W (110), bare, H2 adsorbed on a full inhibitor layer of butanethiol (bound by BuSH → C4H9* + S* + ½ H2; 2.7 per nm²), 1.48 nm² cell, gas at 10 Pa / transition-state theory on r2SCAN+rVV10 (remark: this method missed its lab check on layers' densities and losses) / lg θeq for molecular adsorption at 250 °C, with no reactions considered: -7.0
bare Si(100), with buckled dimers (p(2×2)), AsH3 adsorbed, 1.18 nm² cell, gas at 10 Pa / transition-state theory on rev-vdW-DF2//r2SCAN+rVV10 (remark: this method missed its lab check on desorption) / lg θeq for molecular adsorption at 250 °C, with no reactions considered: -4.1
SiOCH, modeled as methylated amorphous SiO2 with 2.8 Si-CH3 and 1.4 OH per nm², bis(ethylcyclopentadienyl)ruthenium adsorbed on a full inhibitor layer of pivalic acid (bound by tBuCOOH + OH* → C5H9O2* + H2O; 0.7 per nm²), 1.45 nm² cell, gas at 10 Pa / transition-state theory on ωB97M-V//r2SCAN+rVV10 (remark: not checked against measurements; one patch of a glass that a learned potential made; the slab may have a lower form; with estimated vibrations) / lg θeq for molecular adsorption at 250 °C, with no reactions considered: -7.0
β-Si3N4(0001) with 6.0 OH and 6.0 NH per nm², carrying the product of Ru(dmbd)(CO)3 → Ru(dmbd)(CO)2* + CO, H2 adsorbed, 1.50 nm² cell, gas at 10 Pa / transition-state theory on ωB97M-V//r2SCAN+rVV10 (remark: not checked against measurements; the slab has a lower form) / lg θeq for molecular adsorption at 250 °C, with no reactions considered: -7.6
bare TiN(100), bis(cyclopentadienyl)ruthenium adsorbed on a full inhibitor layer of acetylacetone (enol) (bound by Hacac → C5H7O2* + ½ H2; 3.4 per nm²), less one molecule per cell,, 1.78 nm² cell, gas at 10 Pa / transition-state theory on r2SCAN+rVV10 (remark: not checked against measurements; with estimated vibrations) / lg θeq for molecular adsorption at 250 °C, with no reactions considered: -7.8
amorphous Al2O3 with 7.2 OH per 100 Å² of surface, MoCl5 adsorbed on a full inhibitor layer of ethanol (bound by EtOH + OH* → C2H5O* + H2O; 5.4 per nm²), less one molecule per cell,, 1.11 nm² cell, gas at 10 Pa / transition-state theory on rev-vdW-DF2//r2SCAN+rVV10 (remark: not checked against measurements; one patch of a glass that a learned potential made; the slab has a lower form; with estimated vibrations) / lg θeq for molecular adsorption at 400 °C, with no reactions considered: -10.0
amorphous TiO2 with 4.1 OH per 100 Å² of surface, HfCl4 adsorbed on a full inhibitor layer of butylphosphonic acid (bound by BuPO3H2 + OH* → PC4H10O3* + H2O; 3.4 per nm²), 1.46 nm² cell, gas at 10 Pa / transition-state theory on rev-vdW-DF2//r2SCAN+rVV10 (remark: not checked against measurements; one patch of a glass that a learned potential made; with estimated vibrations) / lg θeq for molecular adsorption at 250 °C, with no reactions considered: -0.5
Ru (0001), bare, (2,4-dimethylpentadienyl)(ethylcyclopentadienyl)ruthenium adsorbed on a full inhibitor layer of 3-hexyne (bound by hexyne → C6H9* + ½ H2; 3.2 per nm²), 1.57 nm² cell, gas at 10 Pa / transition-state theory on rev-vdW-DF2//r2SCAN+rVV10 (remark: not checked against measurements; with estimated vibrations) / lg θeq for molecular adsorption at 250 °C, with no reactions considered: -10.0
bare Mo(110), bis(ethylbenzene)molybdenum adsorbed on a full inhibitor layer of bis(dimethylamino)dimethylsilane (bound by SiMe2(NMe2)2 → SiC6H17N2* + ½ H2; 2.0 per nm²), 1.54 nm² cell, gas at 10 Pa / transition-state theory on r2SCAN+rVV10 (remark: not checked against measurements; a structure isn't fully relaxed; with estimated vibrations) / lg θeq for molecular adsorption at 250 °C, with no reactions considered: -7.0
Cu (111), bare, (cyclopentadienyl)tris(dimethylamido)hafnium adsorbed on a full inhibitor layer of trichloro(propyl)silane (bound by Si(nPr)Cl3 → SiC3H7Cl2* + Cl*; 2.0 per nm²), 1.48 nm² cell, gas at 10 Pa / transition-state theory on optB88-vdW//r2SCAN+rVV10 (remark: not checked against measurements; with estimated vibrations) / lg θeq for molecular adsorption at 250 °C, with no reactions considered: -5.9